DFT results

r2SCAN+rVV10 gives C20H15Br2NO [P-1] an energy separation ΔE to the next valence band of 0.02 eV.
r²SCAN gives CaAgP [Pnma] an energy separation ΔE to the next valence band of 0.46 eV.
r2SCAN+rVV10 gives Mg(SH)Cl [P6_3mc] an energy separation ΔE to the next valence band of 0.00 eV.
r²SCAN predicts that CaBi2O5 [Pbca] has an energy separation ΔE to the next valence band of 0.00 eV.
r²SCAN gives LaAlO3 [Cmcm] an energy separation ΔE to the next valence band of 0.04 eV.
r2SCAN+rVV10 predicts that K3Na2InBr6 [C2/m] has an energy separation ΔE to the next valence band of 1.50 eV.
r2SCAN+rVV10 gives C18H22Cl4N6O4Pt [P-1] an energy separation ΔE to the next valence band of 0.31 eV.
r²SCAN predicts that La3Ti2TaO11 [Pmc21] has an energy separation ΔE to the next valence band of 0.00 eV.